With r²SCAN, we obtain for Pd6CuAl2 (space group Fmmm) an E_f of -0.6 eV/atom. With PBEsol, we obtain for Y3Co7Pd2 (space group R-3m) an E_f of -0.3 eV/atom. As measured, AgSbS2 (phase not stated) has a formation enthalpy of -103 kJ/mol (298 K, EMF). With PET-OMat-S (machine-learned potential), we obtain for α-AgSbS2 (space group C2/c) (starting from the C2 structure) an E_f of -0.2 eV/atom. Calculations on Mn5HgSe3Te3 (space group P3m1) with HSE06 (remark: doubtful: it includes the strain energy of another functional's geometry) yield an E_f of -0.7 eV/atom.